| Compound | Space group | experiment | Functional | Result |
|---|---|---|---|---|
| Zr<sub>2</sub>Fe<sub>3</sub>Si | P6<sub>3</sub>/mmc | - | DFT (r2SCAN) | density 7.15 g/cc; signed distance to the hull of all other phases (positive above) -4 meV/atom; cohesive energy E<sub>c</sub> 5.46 eV per atom; total density of states (TDOS) at E<sub>F</sub> 0.43 per eV per atom |
| Li<sub>4</sub>Zr<sub>3</sub>O<sub>8</sub> | P2/c | - | r2SCAN+rVV10 | density 4.44 g/cc; signed distance to the hull of all other phases (positive above) 56 meV/atom; cohesive energy E<sub>c</sub> 6.25 eV per atom |
| Ca<sub>3</sub>Au<sub>2</sub>Bi<sub>2</sub> | Cmmm | - | DFT (r2SCAN) | density 8.23 g/cc; signed distance to the hull of all other phases (positive above) 39 meV/atom; cohesive energy E<sub>c</sub> 3.39 eV per atom; total density of states (TDOS) at E<sub>F</sub> 0.31 per eV per atom |
| triiron aluminide | P6<sub>3</sub>/mmc | Fe3Al (DO3, Fm-3m): density = 6720 kg/m³ (nominal Fe3Al, alloy listed with about 2.5 wt% Cr and 1 wt% Nb) | DFT (r2SCAN) | density 6.59 g/cc; signed distance to the hull of all other phases (positive above) 50 meV/atom; cohesive energy E<sub>c</sub> 4.53 eV per atom; total density of states (TDOS) at E<sub>F</sub> 0.46 per eV per atom |
| Ba<sub>2</sub>CaIrO<sub>6</sub> | Fm-3m | - | DFT (r2SCAN) | density 6.83 g/cc; signed distance to the hull of all other phases (positive above) -96 meV/atom; cohesive energy E<sub>c</sub> 5.43 eV per atom |
| Sr4Ni | Cmce | - | r2SCAN+rVV10 | density 3.10 g/cc; signed distance to the hull of all other phases (positive above) 52 meV/atom; cohesive energy E<sub>c</sub> 2.49 eV per atom; total density of states (TDOS) at E<sub>F</sub> 0.66 per eV per atom |
| Dy<sub>2</sub>Cu<sub>3</sub>Ga | Cm | - | DFT (r2SCAN) | density 9.01 g/cc; signed distance to the hull of all other phases (positive above) 21 meV/atom; total density of states (TDOS) at E<sub>F</sub> 0.58 per eV per atom |
| MgRu<sub>2</sub>Si | Cmcm | - | DFT (r2SCAN) | density 7.46 g/cc; signed distance to the hull of all other phases (positive above) 21 meV/atom; cohesive energy E<sub>c</sub> 5.15 eV per atom; total density of states (TDOS) at E<sub>F</sub> 0.38 per eV per atom |
| Cu<sub>8</sub>Sn<sub>3</sub>WSe<sub>4</sub>S<sub>8</sub> | Cm | - | DFT (r2SCAN) | density 5.43 g/cc; signed distance to the hull of all other phases (positive above) 104 meV/atom; cohesive energy E<sub>c</sub> 3.79 eV per atom |
| LiNi3O4 | Pm-3m | - | r2SCAN+U | density 5.95 g/cc; signed distance to the hull of all other phases (positive above) 64 meV/atom; total density of states (TDOS) at E<sub>F</sub> 0.22 per eV per atom |
| lithium nitridovanadate | P-43m | Li7VN4 (fluorite superstructure, P-43n): density = 2.33 g/cm³ (X-ray diffraction) | DFT (r2SCAN) | density 2.36 g/cc; cohesive energy E<sub>c</sub> 3.77 eV per atom |
| Mg<sub>2</sub>CdSe<sub>3</sub> | Cc | - | DFT (r2SCAN) | density 4.07 g/cc; signed distance to the hull of all other phases (positive above) 4 meV/atom; cohesive energy E<sub>c</sub> 3.24 eV per atom |
| LuScRu<sub>2</sub> | Fm-3m | - | DFT (PBEsol) | density 10.43 g/cc; signed distance to the hull of all other phases (positive above) 16 meV/atom; total density of states (TDOS) at E<sub>F</sub> 0.95 per eV per atom |
| SrPtCd | Pnma | - | r2SCAN+rVV10 | density 9.18 g/cc; signed distance to the hull of all other phases (positive above) -32 meV/atom; cohesive energy E<sub>c</sub> 3.86 eV per atom; total density of states (TDOS) at E<sub>F</sub> 0.34 per eV per atom |
| LaNi<sub>3</sub>Ge<sub>2</sub> | Imma | - | DFT (r2SCAN) | density 8.11 g/cc; signed distance to the hull of all other phases (positive above) 121 meV/atom; cohesive energy E<sub>c</sub> 4.74 eV per atom; total density of states (TDOS) at E<sub>F</sub> 0.59 per eV per atom |
| Sr3MoO6 | R-3 | - | DFT (r2SCAN) | density 4.74 g/cc; signed distance to the hull of all other phases (positive above) 27 meV/atom; cohesive energy E<sub>c</sub> 5.65 eV per atom |
| otavite (CdCO3) | R-3c | density = 4.96 g/cm³ | DFT (r2SCAN) | density 4.98 g/cc; signed distance to the hull of all other phases (positive above) -186 meV/atom; cohesive energy E<sub>c</sub> 4.95 eV per atom |
| TaMn<sub>3</sub> | P3m1 | - | DFT (r2SCAN) | density 10.23 g/cc; signed distance to the hull of all other phases (positive above) 22 meV/atom; cohesive energy E<sub>c</sub> 4.45 eV per atom; total density of states (TDOS) at E<sub>F</sub> 0.62 per eV per atom |
| Sc<sub>3</sub>GeN | P4/mbm | - | DFT (r2SCAN) | density 4.45 g/cc; signed distance to the hull of all other phases (positive above) 72 meV/atom; cohesive energy E<sub>c</sub> 5.45 eV per atom; total density of states (TDOS) at E<sub>F</sub> 0.56 per eV per atom |
| SrIr2Ga3 | P6/mmm | - | DFT (r2SCAN) | density 10.27 g/cc; signed distance to the hull of all other phases (positive above) 164 meV/atom; cohesive energy E<sub>c</sub> 4.57 eV per atom; total density of states (TDOS) at E<sub>F</sub> 0.44 per eV per atom |
| FeCo3B4 | Pm | - | DFT (r2SCAN) | density 7.46 g/cc; signed distance to the hull of all other phases (positive above) 26 meV/atom; cohesive energy E<sub>c</sub> 5.71 eV per atom; total density of states (TDOS) at E<sub>F</sub> 0.27 per eV per atom |
| CaZnAl3 | I4mm | - | DFT (r2SCAN) | density 3.14 g/cc; signed distance to the hull of all other phases (positive above) -23 meV/atom; cohesive energy E<sub>c</sub> 3.18 eV per atom; total density of states (TDOS) at E<sub>F</sub> 0.21 per eV per atom |
| tetragonal Ruddlesden-Popper Sr<sub>3</sub>Hf<sub>2</sub>O<sub>7</sub> | - | - | DFT (r2SCAN) | density 6.89 g/cc; cohesive energy E<sub>c</sub> 6.68 eV per atom |
| Sc<sub>3</sub>Ni<sub>2</sub> | P4/mbm | - | DFT (r2SCAN) | density 4.72 g/cc; signed distance to the hull of all other phases (positive above) 46 meV/atom; cohesive energy E<sub>c</sub> 4.62 eV per atom; total density of states (TDOS) at E<sub>F</sub> 0.73 per eV per atom |